Computed values

Task: estimate the DFT-PBE result for a neutral Ti vacancy defect (site 2 of 2) in HfTi3O8 (space group #71) (supercell size: 36 atoms) (remark: doubtful: the cell, or its vacuum, may be too small for this result).
Answer: mean outward shift of the defect site's first shell of neighbours 0.212 Å and largest shift of a host atom 0.219 Å

Q: What does DFT-r2SCAN give for PdPb2 (space group #140)?
A: The density of states within about 0.4 eV of the Fermi level is 0.453 states/eV per atom.

Q: What does HSE06@PBE give for a (100) slab of InGaS2 (space group #31) (9.4-Å-thick slab)?
A: The calculated smallest direct gap is 2.136 eV.

Task: estimate the DFT-r2SCAN result for SiC3 (space group Cm).
Answer: volume 8 Å³/atom